transition-state theory on r²SCAN+rVV10 run on otherwise Br-covered Si(001)-2×1, reaction Si2H6(g) → Si2H5* + H* (dissociative adsorption) at the two atoms of one dimer (bare Si and bare Si), 2.36 nm² cell (remark: this method missed its lab check on barriers) finished: log10 of the surface reaction rate constant in s⁻¹, starting from the adsorbed state, at 800 °C = 11.6, log10 of the surface reaction rate constant in s⁻¹, starting from the adsorbed state, at 1000 °C = 11.7
transition-state theory on r²SCAN+rVV10 run on amorphous SiO2 with 4.1 × 10¹⁴ Si-CH3 groups/cm², etch step (*O)3Si(CH3) + HF(g) + H2O(g) → (*O)2SiF(CH3) + *OH + H2O(g) (HF breaking the Si-O back bond, with H2O as the proton's relay), Si site, reactant r(Si-O) = 1.61, 1.64, 1.66 Å and r(Si-C) = 1.84 Å, rupture of the 1.66 Å bond, A_cell = 1.45 nm² (remark: this method missed its lab check on barriers; may include the release of crowding strain; one patch of a glass that a learned potential made; one site of one small amorphous model) finished: log10 k (k in s⁻¹, reaction from the adsorbed state, 25 °C) = -5.4, log10 k (k in s⁻¹, reaction from the adsorbed state, 250 °C) = 1.3, log10 k (k in s⁻¹, reaction from the adsorbed state, 600 °C) = 4.8
transition-state theory on RPBE//r²SCAN+rVV10 run on otherwise clean Si(001)-2×1, reaction BH2* → BH* + H* (decomposition of an adsorbed fragment; the group's H moves to a surface Si atom that is three or more bonds from its site, and its B atom bonds to a surface Ge atom that is bonded to its site) at the two atoms of one dimer (Ge-BH2 and Ge-H), 2.36 nm² cell (remark: r2SCAN+rVV10 missed its lab check on barriers; a state with two lone dangling bonds may have a lower, spin-polarized form; the surface rearranged as it relaxed) finished: log10 of the rate constant in s⁻¹ at 400 °C = 2.0, log10 of the rate constant in s⁻¹ at 600 °C = 4.5, log10 of the rate constant in s⁻¹ at 800 °C = 6.1, log10 of the rate constant in s⁻¹ at 1000 °C = 7.2